Computed values

Crystal & Symmetry & Method & B_0 [GPa] \\
\hline
GaTaO4 & C2/m & GGA-PBEsol & 189 \\